Computed values

Hf3ZrSb2As2 in P3m1, neutral Sb-on-As antisite (next to 6 Hf), 32-atom cell; PBEsol; density of states within about 0.4 eV of the Fermi energy 0.287 states/eV per atom
BaLa2Ru6Sb6 in Fmmm; PET-OMAD-S (machine-learned potential); B_0 101 GPa